Formula, Case, Theory, Remark, Result
the aqueous cleavage of the In-O bond of In(OH)2(H2O)-OIn(OH)2(H2O) (a cluster model of In2O3) by NH2OH (by its O), "3 further explicit waters, etchant at 1 mol/L, a path on which the metal first binds the new group", ωB97M-V/C-PCM//B3LYP-D4, "this method missed its lab check; the change with temperature is unreliable; the metal has fewer neighbors than in many solids, so may react far more easily than its film; the metal may hold too few waters; ωB97M-V's barriers on metals are below measured ones; forms with a further bridge, which can be much lower, were left out", "log10 of the Eyring rate per bond in s⁻¹ (80 °C, 1 mol/L of etchant) 2.4"
"reaction Si(OH)3-SiH2OH + HF2⁻ (Si-Si cleavage, aqueous, Si cluster model)", "3 further explicit waters, etchant at 1 mol/L, associative path", ωB97M-V/C-PCM//B3LYP-D4, this method missed its lab check; the change with temperature is unreliable, "log10 of the Eyring rate per bond in s⁻¹ (80 °C, 1 mol/L of etchant) 2.7"
aqueous cleavage of the Si-O bond of Si(OH)2-O in the ring Si(OH)2O(SiH2O)4 (a cluster model of SiO2) by water (helped by H3PO4), "3 further explicit waters, etchant at 1 mol/L, associative path", PBE0-D3(BJ)/SMD//B3LYP-D4, this method missed its lab check; the change with temperature is unreliable, "log10 of the Eyring rate per bond in s⁻¹ (80 °C, 1 mol/L of etchant) -1.8; log10 of the Eyring rate per bond in s⁻¹ (160 °C, 1 mol/L of etchant) -1.2"
aqueous cleavage of the Si-O bond of SiF3-OPO(OH)2 (a cluster model of phosphosilicate glass) by HF with H3O⁺, "3 further explicit waters, etchant at 1 mol/L, its parts already together, associative path", ωB97M-V/C-PCM//B3LYP-D4, this method missed its lab check; the change with temperature is unreliable, "log10 of the Eyring rate per bond in s⁻¹ (80 °C, 1 mol/L of preassociated etchant) 6.7"
"the aqueous cleavage of the Si-O bond of C6H18O3Si3 (SMILES C[Si]1(C)O[Si](C)(C)[O:2][Si:1](C)(C)O1, between its mapped atoms) by acid hydrolysis with H3O⁺", "3 further explicit waters, etchant at 1 mol/L, associative path", PBE0-D3(BJ)/SMD//B3LYP-D4, "this method missed its lab check; the change with temperature is unreliable; probably too high, as the hydronium must stay beside the bond", "log10 of the Eyring rate per bond in s⁻¹ (80 °C, 1 mol/L of etchant) -2.5; log10 of the Eyring rate per bond in s⁻¹ (160 °C, 1 mol/L of etchant) -1.4"
the aqueous cleavage of the Si-Si bond of Si(SiH3)2(OH)-SiH3 (a cluster model of silicon) by water, "3 further explicit waters, in pure water, associative path", LC-ωPBE-D3(BJ)/SMD//B3LYP-D4, this method missed its lab check; the change with temperature is unreliable, "log10 of the Eyring rate per bond in s⁻¹ (80 °C, in pure water) -6.1; log10 of the Eyring rate per bond in s⁻¹ (160 °C, in pure water) -4.1"
Si–N bond cleavage in Si(NH2)2(OH)-NHSiH3 (a silicon nitride cluster model) by HF2⁻ with NH4⁺ in aqueous solution, "3 further explicit waters, etchant at 1 mol/L, its parts already together, associative path", r2SCAN-D4/SMD//B3LYP-D4, "this method missed its lab check; the change with temperature is unreliable; probably overstates the barrier, as another protonated group would leave first; ωB97M-V's Si-N barriers are far below those from measured etch rates", "log10 of the Eyring rate per bond in s⁻¹ (80 °C, 1 mol/L of preassociated etchant) 6.7"
aqueous cleavage of the Si-Si bond of Si(BH3⁻)(SiH3)(OH)-SiH3 (a cluster model of silicon with boron) by F⁻, "3 further explicit waters, etchant at 1 mol/L, direct path with no adduct", LC-ωPBE-D3(BJ)/SMD//B3LYP-D4, this method missed its lab check; the change with temperature is unreliable; continuum solvation is poor at so high a charge, "log10 of the Eyring rate per bond in s⁻¹ (80 °C, 1 mol/L of etchant) -4.0"
wet-etch step in which H3PO4 in water breaks the Si-N bond of the SiCN cluster model Si(NH2)3-N(CH3)SiH3, "3 further explicit waters, etchant at 1 mol/L, associative path", r2SCAN-D4/SMD//B3LYP-D4, "this method missed its lab check; the change with temperature is unreliable; probably overstates the barrier, as another protonated group would leave first; ωB97M-V's Si-N barriers are far below those from measured etch rates", "log10 of the Eyring rate per bond in s⁻¹ (80 °C, 1 mol/L of etchant) 7.5; log10 of the Eyring rate per bond in s⁻¹ (160 °C, 1 mol/L of etchant) 8.4"
the aqueous cleavage of the Si-O bond of Si(OH)3-OGe(OH)3 (a cluster model of SiGe's oxide) by water (helped by H3PO4), "3 further explicit waters, etchant at 1 mol/L, associative path", ωB97M-V/C-PCM//B3LYP-D4, this method missed its lab check; the change with temperature is unreliable, "log10 of the Eyring rate per bond in s⁻¹ (80 °C, 1 mol/L of etchant) -1.7; log10 of the Eyring rate per bond in s⁻¹ (160 °C, 1 mol/L of etchant) -1.3"
cleavage of the Si–C bond in Si(OH)3-CH2SiH3 (model cluster for SiC or SiCO) by aqueous HF2⁻, "1 further explicit water, etchant at 1 mol/L, associative path", LC-ωPBE-D3(BJ)/SMD//B3LYP-D4, "this method missed its lab check; the change with temperature is unreliable; B3LYP-D4 and ωB97M-V disagree, so the saddle may be misplaced; with so few waters the separated reactants lie too high, so the etchant seems too reactive", "log10 of the Eyring rate per bond in s⁻¹ (80 °C, 1 mol/L of etchant) -11.0"
oxidative attack of the HO2⁻ ion in water on the Si–Si bond of Si(OH)F-Si at a (100)-type edge of the hydrogen-terminated Si10 cage model of silicon, "3 further explicit waters, etchant at 1 mol/L, multistep oxidation", r2SCAN-D4/SMD//B3LYP-D4, "this method missed its lab check; the change with temperature is unreliable; rough, as its top isn't a saddle", "log10 of the Eyring rate per bond in s⁻¹ (80 °C, 1 mol/L of etchant) 7.1"
aqueous oxidation of the Si-H bond of Si(BH3⁻)(SiH3)(OH)-H (a cluster model of silicon with boron) by H2O2, "3 further explicit waters, etchant at 1 mol/L, one-step oxidation", ωB97M-V/C-PCM//B3LYP-D4, "this method missed its lab check; the change with temperature is unreliable; B3LYP-D4 and ωB97M-V disagree, so the saddle may be misplaced; probably too high, as this functional overestimates saddles with a long O-O bond", "log10 of the Eyring rate per bond in s⁻¹ (80 °C, 1 mol/L of etchant) -9.2"
wet-etch step in which H3PO4 in water breaks the Si-O bond of the SiO2 cluster model SiF3-OSi(OH)3, "3 further explicit waters, etchant at 1 mol/L, associative path", r2SCAN-D4/SMD//B3LYP-D4, this method missed its lab check; the change with temperature is unreliable, "log10 of the Eyring rate per bond in s⁻¹ (80 °C, 1 mol/L of etchant) 5.8; log10 of the Eyring rate per bond in s⁻¹ (160 °C, 1 mol/L of etchant) 4.8"
aqueous cleavage of the Si-O bond of SiF3-OSi(OH)3 (a cluster model of SiO2) by water (helped by NH4⁺), "3 further explicit waters, etchant at 1 mol/L, associative path", LC-ωPBE-D3(BJ)/SMD//B3LYP-D4, this method missed its lab check; the change with temperature is unreliable, "log10 of the Eyring rate per bond in s⁻¹ (80 °C, 1 mol/L of etchant) 4.6"
the aqueous cleavage of the Si-O bond of Si(OH)3-OSiH3 (a cluster model of SiO2) by water (helped by NH4⁺), "3 further explicit waters, etchant at 1 mol/L, associative path", PBE0-D3(BJ)/SMD//B3LYP-D4, this method missed its lab check; the change with temperature is unreliable, "log10 of the Eyring rate per bond in s⁻¹ (80 °C, 1 mol/L of etchant) -1.1"
"reaction Si(OH)3-SiH3 + F⁻ (Si-Si cleavage, aqueous, Si cluster model)", "3 further explicit waters, etchant at 1 mol/L, associative path", LC-ωPBE-D3(BJ)/SMD//B3LYP-D4, this method missed its lab check; the change with temperature is unreliable, "log10 of the Eyring rate per bond in s⁻¹ (80 °C, 1 mol/L of etchant) 0.7"
the aqueous cleavage of the Si-N bond of Si(NH2)2F-NHSiH3 (a cluster model of silicon nitride) by water (helped by H2PO4⁻), "3 further explicit waters, etchant at 1 mol/L, associative path", r2SCAN-D4/SMD//B3LYP-D4, this method missed its lab check; the change with temperature is unreliable; ωB97M-V's Si-N barriers are far below those from measured etch rates, "log10 of the Eyring rate per bond in s⁻¹ (80 °C, 1 mol/L of etchant) 6.4; log10 of the Eyring rate per bond in s⁻¹ (160 °C, 1 mol/L of etchant) 5.8"
"breaking of the Si-Ge bond in a cluster model of SiGe, SiF3-GeH3, on reaction with HF2⁻ in the aqueous phase", "3 further explicit waters, etchant at 1 mol/L, associative path", r2SCAN-D4/SMD//B3LYP-D4, this method missed its lab check; the change with temperature is unreliable; ωB97M-V's barriers for Ge and SiGe are far above those from measured etch rates, "log10 of the Eyring rate per bond in s⁻¹ (80 °C, 1 mol/L of etchant) 7.5"
"Si-O hydrolysis in Si(NHSiH3)(OSiH3)(OH)-OSiH3 (SiON cluster model, aqueous, H3PO4-assisted)", "3 further explicit waters, etchant at 1 mol/L, associative path", ωB97M-V/C-PCM//B3LYP-D4, this method missed its lab check; the change with temperature is unreliable, "log10 of the Eyring rate per bond in s⁻¹ (80 °C, 1 mol/L of etchant) -3.3; log10 of the Eyring rate per bond in s⁻¹ (160 °C, 1 mol/L of etchant) -2.5"
aqueous GeH(GeH3)2-H + OH⁻ reaction (Ge–H scission in a cluster model of Ge), "1 further explicit water, etchant at 1 mol/L, direct path with no adduct", r2SCAN-D4/SMD//B3LYP-D4, "this method missed its lab check; the change with temperature is unreliable; with so few waters the separated reactants lie too high, so the etchant seems too reactive; ωB97M-V's barriers for Ge and SiGe are far above those from measured etch rates", "log10 of the Eyring rate per bond in s⁻¹ (80 °C, 1 mol/L of etchant) -2.7"
the aqueous cleavage of the Si-F bond of Si(OSiH3)3-F (a cluster model of fluorinated SiO2) by water (helped by F⁻), "3 further explicit waters, etchant at 1 mol/L, associative path", LC-ωPBE-D3(BJ)/SMD//B3LYP-D4, this method missed its lab check; the change with temperature is unreliable, "log10 of the Eyring rate per bond in s⁻¹ (80 °C, 1 mol/L of etchant) 2.5"
breaking of the Si-O bond by H2O attack on Si(OSiH3)(CH3)2-OSiH3 (a molecular model of low-k organosilicate) in aqueous media, "3 further explicit waters, in pure water, associative path", ωB97M-V/C-PCM//B3LYP-D4, this method missed its lab check; the change with temperature is unreliable, "log10 of the Eyring rate per bond in s⁻¹ (80 °C, in pure water) -9.1; log10 of the Eyring rate per bond in s⁻¹ (160 °C, in pure water) -6.8"
wet-etch step in which H2SO4 in water breaks the Al-N bond of the AlN cluster model Al(OH)2(H2O)-NHAl(OH)2(H2O), "3 further explicit waters, etchant at 1 mol/L, its parts already together, a path on which the metal first binds the new group", PBE0-D3(BJ)/SMD//B3LYP-D4, "this method missed its lab check; the change with temperature is unreliable; the metal has fewer neighbors than in many solids, so may react far more easily than its film; the metal may hold too few waters; ωB97M-V's barriers on metals are below measured ones; forms with a further bridge, which can be much lower, were left out", "log10 of the Eyring rate per bond in s⁻¹ (80 °C, 1 mol/L of preassociated etchant) 1.2; log10 of the Eyring rate per bond in s⁻¹ (160 °C, 1 mol/L of preassociated etchant) 3.7"